DFT (r2SCAN) predicts that a neutral Ge-on-Ru antisite in YbRu2Ge2 (space group I4/mmm) (25-atom cell) (remark: doubtful) has a DOS within ~0.4 eV of EF of 2.458 states/eV per atom.
optB88-vdW gives a Sn_Ti center in Cu3Au-type Pt3Ti (x_Sn = 12.5%) a DOS within ~0.4 eV of EF of 0.715 states/eV per atom.
vdW-DF2 predicts that V5Mn6Ga (space group C2/m) (remark: doubtful) has a DOS within ~0.4 eV of EF of 0.712 states/eV per atom, an electron spin polarization in an energy window around EF of -41.95 % and a largest on-site spin moment of 0.940 μ_B.
DFT (r2SCAN) gives MnFe4PdNi4 (space group P4mm) a DOS within ~0.4 eV of EF of 0.662 states/eV per atom, an electron spin polarization in an energy window around EF of -56.17 % and a largest on-site spin moment of 3.829 μ_B.
DFT-LDA predicts that MgLa2Cu4Si3 (magnesium lanthanum copper silicide) (space group C222, no. 21) has a DOS within ~0.4 eV of EF of 0.444 states/eV per atom.
DFT (r2SCAN) predicts that an O_N center in AsCNTi3 (space group P-3m1, no. 164) (site fraction 1/8) has a DOS within ~0.4 eV of EF of 0.395 states/eV per atom.
optB88-vdW gives Nb substituting for Ta in TiTaCo5Pt (space group Pmm2) (1 in 4) a DOS within ~0.4 eV of EF of 1.040 states/eV per atom.
r2SCAN+SOC predicts that a Pt_Pd center in Sr-Pd-In compound SrPdIn (space group Pnma, no. 62) (site fraction 1/8) has a DOS within ~0.4 eV of EF of 0.501 states/eV per atom.
DFT-LDA predicts that a v_Si^{0} center (site 2 of 6) in CSi5 (space group P-4m2, no. 115) (48 atoms per supercell) (remark: doubtful) has a DOS within ~0.4 eV of EF of 0.134 states/eV per atom.
r2SCAN+rVV10 predicts that Co5Se8 (cobalt selenide) (space group I-4m2, no. 119) has a DOS within ~0.4 eV of EF of 0.560 states/eV per atom.
r2SCAN+SOC gives a vanadium dopant on a Nb site (site 1 of 4) in Nb-W-Ir compound Nb6WIr (space group Amm2, no. 38) (site fraction 1/24) a DOS within ~0.4 eV of EF of 0.703 states/eV per atom.
r2SCAN+D3(BJ)-ATM predicts that the Zr-V-Ag-Ga compound ZrVAg2Ga4 (space group P4mm, no. 99) (remark: doubtful: the cells may be in different spin or electronic states, so their differences needn't come from the stated change) has a DOS within ~0.4 eV of EF of 0.546 states/eV per atom.